harmonic transition-state theory on rev-vdW-DF2 gives the reaction IrCp(CO)2* → Ir(CO)2* + (Cp)* on Ir(111) precovered with 1.2 (Cp) per nm² (1.61 nm² of surface per periodic cell) (remark: this method missed its lab check on clean surfaces' barriers; an adsorbate's ring lies on the surface, and has nearly left its metal; may be too fast, as any rise to the separated fragments isn't counted) a log10 of the forward rate constant in s⁻¹ (200 °C) of 8.6, a log10 of the forward rate constant in s⁻¹ (300 °C) of 9.5 and a log10 of the forward rate constant in s⁻¹ (400 °C) of 10.1.
DD-PBE0 on HSE06 geometries gives the Ru_Ti defect in rutile (titania) (charge +2, spin 1, about C2 symmetry, nucleus: O with 1 Ru at 1.80 Å and 2 Ti at 2.13 Å, 1.8 Å from the atom with the most spin) an isotropic ¹⁷O hyperfine coupling a of -2.98 MHz, an axial ¹⁷O hyperfine coupling b (A∥ = a + 2b) of -10.6 MHz, a quadrupole coupling eQVzz/h of ¹⁷O of -3.56 MHz and a net spin on the atom (in its Voronoi cell) of 0.121 electrons.
rev-vdW-DF2 gives H loss from cyclo[C(CC)CCHCHCH]* to the surface, giving cyclo[C(CC)CCCHCH]* + H*, on Al/Ru-terminated RuAl(110) (remark: this method missed its lab check) an activation barrier from the adsorbed reactant of 0.95 eV.
DD-PBE0 predicts that Cl_O in amorphous In-Ga-Zn-O (In:Ga:Zn = 1:3:2) (remark: a learned potential made the glass; not checked against measurements; a lower hop is often missed; one hop doesn't show how mobile it is) has a standard deviation over sites of the lowest single-hop barrier (charge +1, Cl moves to another place) of 0.72 eV.
PBE0-D3(BJ)//ωB97X-D3(BJ) predicts that the gas-phase silylation Ru(CH2CHCH2)2(cod) + Si2H6 → Ru(CH2CHCH2)(SiH3)(cod) + SiH3CH2CHCH2 (cod: 1,5-cyclooctadiene) (remark: not checked against measurements) has a reaction enthalpy at 298 K of 19.6 kJ/mol.
GGA-PBEsol predicts that the band of the symmetric N-C stretch of CH3 bonded to N (the lower in wavenumber of 2 such; one mode per cell) at the reacting site after the step SiMe2(NMe2)2 → SiMe2(NMe2)* + NMe2* on Al2O3(0001) (α phase, bare surface) (cell covering 1.4 square nanometres) (remark: such values missed their lab check in r2SCAN+rVV10; other bonds also changed, which the equation doesn't show; the product may have lower forms) has a harmonic wavenumber of 909 cm-1.
HSE predicts that the (P_Si + P_Si) complex in zircon (ZrSiO4) (most stable configuration of each charge state) (remark: the pair may not be bound; not checked against measurements) has a transition level above valence band (+2/0) of 5.41 eV, a pressure coefficient of the transition level's height above the valence band (+2/0) of 19 meV/GPa and a pressure coefficient of the transition level's depth below the conduction band (+2/0) of 9 meV/GPa.
HSE06 ΔSCF on r2SCAN+rVV10 geometries gives a surface O atom (bonded to 2 Hf, and to Mo of the adsorbate; 0.3 Å below the adsorbate-free surface's top heavy atom) beside intact adsorbed MoO2Cl2 on HfO2(001) (monoclinic, hydroxylated, bridging OH at 7.6 nm⁻²) (coverage 0.95 × 10¹⁴ cm⁻²) (remark: its lab check passed, but had no case like this) a core-level O 1s binding energy (from the vacuum level of the adsorbate-free surface, calibrated to one measured line) of 536.03 eV and a core-level O 1s binding-energy shift (relative to the substrate's own line) of 0.72 eV.